the aqueous-phase reaction Si(CH2OH)(OH)2-OSiH3 + F⁻ breaking the Si-O bond (cluster model of a low-k film or silane monolayer) (3 additional explicit water molecules, 1 M etchant, associative mechanism) was studied in ωB97M-V/SMD//B3LYP-D4 (remark: this method missed its lab check), where its Gibbs energy of the reactant complex relative to the separated reactants (25 °C) equals 16.1 kJ/mol, its Gibbs energy of the first transition state relative to the separated reactants (Si-F forms, 25 °C) equals 32.5 kJ/mol, its Gibbs energy of the intermediate relative to the separated reactants (adduct, 25 °C) equals 19.4 kJ/mol, its Gibbs energy of the second transition state relative to the separated reactants (Si-O breaks, 25 °C) equals 54.7 kJ/mol and its Gibbs energy of the product complex relative to the separated reactants (25 °C) equals 34.2 kJ/mol.
gaseous BCl3 (name: boron trichloride) was studied in binary-encounter-Bethe (BEB) theory on G0W0 levels//ωB97X-D3(BJ) (remark: not checked against measurements), where its electron energy at the peak of the ionization cross section equals 70 eV.
An ordered monolayer of the amine C12H27N (R-NH2 → RNH2*, R = dodecyl) on bare (001)-oriented monoclinic ZrO2 surface was studied in BEEF-vdW on rev-vdW-DF2 geometries (remark: not checked against measurements; the surface may rebuild to a lower form; a small difference, which magnifies errors; at one density or more, includes a rearrangement of the surface), where its reaction energy per added molecule (on going from 2.48 to 3.73 per nm², negative if favourable) equals -1.7 eV.
An ordered monolayer of the phosphonic acid C4H11O3P (R-PO(OH)2 → RPO3H* + ½ H2, R = butyl) on adsorbate-free Ta(110) surface (molecular coverage 5.21 nm⁻², 2 per periodic cell) was studied in rev-vdW-DF2 (remark: this kind of calculation missed its lab check; such tilts were far too large), where its mean tilt of the tails from the surface normal equals 24 degrees.